| Formula | Case | Method | Remark | Result |
|---|---|---|---|---|
| an O vacancy near the interface of amorphous Al2O3 on amorphous InGaZn4O7 | 0.2 Å into the amorphous InGaZn4O7 from interface 2, at a site bonded to 1 Al + 1 In + 1 Zn | HISS | one site in one model; a metastable level in HSE06; the glass itself may hold the carrier; a lower structure may be missing; the same calculation in HSE06 missed its lab check | (+2/+1) charge transition level above the VBM of amorphous InGaZn4O7 3.37 eV |
| an O vacancy with added N near the interface of amorphous HfO2 on amorphous InGaZn4O7 | 1.0 Å into the amorphous HfO2 from interface 1 | HSE06 | one site in one model; the glass itself may hold the carrier; includes a wider rearrangement of the stack; this method missed its lab check | (+2/+1) charge transition level above the VBM of amorphous InGaZn4O7 1.99 eV; (+1/-1) charge transition level above the VBM of amorphous InGaZn4O7 2.21 eV |